We ran DFT (r2SCAN) on Si(Ti) in Al1 C1 Ti2 [P6₃/mmc, #194] and found that its q_Bader(Si) is 1.51 e, its μ(Si) is 0.0 μB, its relaxation volume ΔV_rel is -5.1 Å³ and its nearest Si–C separation is 1.98 Å. When an O atom (bonded to 2 In and 1 Ga; 3.48 Å from the defect) at interstitial H (charge -1; as H on metal; nearest metals Ga at 1.5 Å, Zn at 2.3 Å, Ga at 2.5 Å, Ga at 2.9 Å and Zn at 3.0 Å) in non-crystalline InGaZnO₄ is calculated with LAK on r²SCAN geometries (remark: such values missed their lab check; a learned potential made the glass; the structure isn't a minimum in HSE06; usually not the lowest form at this charge), the ¹⁷O quadrupolar coupling constant C_Q is 1.60 MHz.